Simulation summary

compound; case; functional; remark; QCC C_Q for Zn-67 [MHz]; η_Q
amorphous InGaZnO4 of low density (5.24 g/cm³); "Zn atom (neighbours O at 1.97, 2.00 and 2.03 Å; H at 1.66 Å; nearest metal Zn at 2.80 Å; 1.66 Å from the defect) at interstitial H (charge -1; as H on metal; nearest metals Zn at 1.7 Å, Zn at 1.8 Å, Ga at 3.3 Å, In at 3.5 Å and In at 3.6 Å)"; HSE06 on r2SCAN geometries; "such values missed their lab check; a learned potential made the glass; usually not the lowest form at this charge; includes a lasting rearrangement of the glass"; -13.6; 0.25